Zr6Ti4AgAu (space group I4/mmm) by PET-MAD-S 1.6 (machine-learned potential) => lowest optical phonon at the zone centre (negative if imaginary) 67.21 cm⁻¹